DFT (LDA) predicts that TiV₂TaSi₄ (space group Pmm2, No. 25) has a calculated band gap of 0.00 eV.
hybrid DFT (HSE06) gives Ca₂AuAs (space group Fm-3m, No. 225) a calculated band gap of 0.33 eV.
GAM predicts that TiSb₂Rh₉ (space group P-3m1, No. 164) has a calculated band gap of 0.00 eV.
HSE06+D3(BJ) predicts that ZrSHCl (space group R3m, No. 160) (ε = +2.4% along [1-100], all other strain components zero) has a calculated band gap of 2.94 eV.
hybrid DFT (HSE06) gives ordered Ba₀.₇₅Ca₀.₂₅Se (space group P4/mmm, No. 123) (under uniaxial strain of -1.5% in the [110] direction) a calculated band gap of 2.73 eV.
HSE12s predicts that ZrTi₂S₂Se₄ (space group P3m1, No. 156) (keeping the ZrSn₂S₂Se₄ lattice) has a calculated band gap of 0.96 eV.
r2SCAN-L predicts that Ba₂HfS₂Te₂ (space group I4/mmm, No. 139) has a calculated band gap of 0.53 eV.
hybrid DFT (HSE06) predicts that TaSi (space group I4₁/amd, No. 141) has a calculated band gap of 0.00 eV.